Simulation summary

At the DFT-r2SCAN level, tetragonal NiTc in P4/mmm, tetragonal (remark: doubtful: the cell and its end members may not have kept one structure) shows a mixing energy relative to Tc and Ni in the Fm-3m structure of 17.46 meV per atom.